Sc2Ir5Sn intermetallic in #55 was studied in r2SCAN, where its mean Bader atomic volume of scandium equals 9.0 Å3, its mean Bader atomic volume of iridium equals 18.5 Å3 and its mean Bader atomic volume of tin equals 15.5 Å3.

TiPtAuAl intermetallic in #216 was studied in r2SCAN, where its mean Bader atomic volume of titanium equals 9.5 Å3, its mean Bader atomic volume of platinum equals 24.3 Å3, its mean Bader atomic volume of gold equals 22.5 Å3 and its mean Bader atomic volume of aluminum equals 7.0 Å3.

YCuAu intermetallic in #63 was studied in r2SCAN, where its mean Bader atomic volume of yttrium equals 15.0 Å3, its mean Bader atomic volume of copper equals 18.8 Å3 and its mean Bader atomic volume of gold equals 25.1 Å3.

La2Rh4PdAs3 (lanthanum rhodium palladium arsenide) in #115 was studied in r2SCAN, where its mean Bader atomic volume of lanthanum equals 20.4 Å3, its mean Bader atomic volume of rhodium equals 18.5 Å3, its mean Bader atomic volume of palladium equals 17.4 Å3 and its mean Bader atomic volume of arsenic equals 17.9 Å3.

AuGaS2 in R-3m was studied in r2SCAN, where its mean Bader atomic volume of gold equals 26.6 Å3, its mean Bader atomic volume of gallium equals 10.3 Å3 and its mean Bader atomic volume of sulfur equals 21.9 Å3.

Within r2SCAN+rVV10, Ca8AsP3Br4 in #166 is found to have a mean Bader atomic volume of calcium of 14.5 Å3, a mean Bader atomic volume of arsenic of 40.8 Å3, a mean Bader atomic volume of phosphorus of 39.0 Å3 and a mean Bader atomic volume of bromine of 39.3 Å3.

Within r2SCAN, Pd3AgTe in P21/m is found to have a mean Bader atomic volume of palladium of 16.5 Å3, a mean Bader atomic volume of silver of 16.3 Å3 and a mean Bader atomic volume of tellurium of 19.9 Å3.

Within r2SCAN+U, LaAc3Cr4O12 (lanthanum actinium chromium oxide) in #6 is found to have a mean Bader atomic volume of lanthanum of 17.6 Å3, a mean Bader atomic volume of chromium of 7.3 Å3, a mean Bader atomic volume of actinium of 19.4 Å3 and a mean Bader atomic volume of oxygen of 11.5 Å3.

Within r2SCAN+rVV10, Ba2AcPaAs4 (barium actinium protactinium arsenide) in #10 is found to have a mean Bader atomic volume of barium of 29.0 Å3, a mean Bader atomic volume of actinium of 26.4 Å3, a mean Bader atomic volume of protactinium of 22.6 Å3 and a mean Bader atomic volume of arsenic of 37.6 Å3.

Within r2SCAN, CaZrIr intermetallic in #129 is found to have a mean Bader atomic volume of calcium of 16.5 Å3, a mean Bader atomic volume of zirconium of 15.9 Å3 and a mean Bader atomic volume of iridium of 41.7 Å3.

Within r2SCAN, Ca2Pt7InP3 (calcium platinum indium phosphide) in #119 is found to have a mean Bader atomic volume of calcium of 12.2 Å3, a mean Bader atomic volume of platinum of 20.1 Å3, a mean Bader atomic volume of indium of 13.5 Å3 and a mean Bader atomic volume of phosphorus of 14.8 Å3.

Within r2SCAN+rVV10, KTlZnCl4 (potassium thallium zinc chloride) in #11 is found to have a mean Bader atomic volume of potassium of 20.9 Å3, a mean Bader atomic volume of thallium of 31.5 Å3, a mean Bader atomic volume of zinc of 12.0 Å3 and a mean Bader atomic volume of chlorine of 32.1 Å3.

Within r2SCAN, La6RuIr2Pt intermetallic in #146 is found to have a mean Bader atomic volume of lanthanum of 27.5 Å3, a mean Bader atomic volume of ruthenium of 32.2 Å3, a mean Bader atomic volume of iridium of 34.4 Å3 and a mean Bader atomic volume of platinum of 34.5 Å3.

KCoCrF6 (potassium cobalt chromium fluoride) in #2 was studied in r2SCAN+U, where its mean Bader atomic volume of potassium equals 23.0 Å3, its mean Bader atomic volume of cobalt equals 9.2 Å3, its mean Bader atomic volume of chromium equals 7.4 Å3 and its mean Bader atomic volume of fluorine equals 15.0 Å3.

Within r2SCAN+rVV10, TlRuCl6 in C2/c is found to have a mean Bader atomic volume of thallium of 25.5 Å3, a mean Bader atomic volume of ruthenium of 11.9 Å3 and a mean Bader atomic volume of chlorine of 28.1 Å3.

NbSeSBr2 in P-1 was studied in r2SCAN+rVV10, where its mean Bader atomic volume of niobium equals 12.8 Å3, its mean Bader atomic volume of selenium equals 27.3 Å3, its mean Bader atomic volume of sulfur equals 23.3 Å3 and its mean Bader atomic volume of bromine equals 31.6 Å3.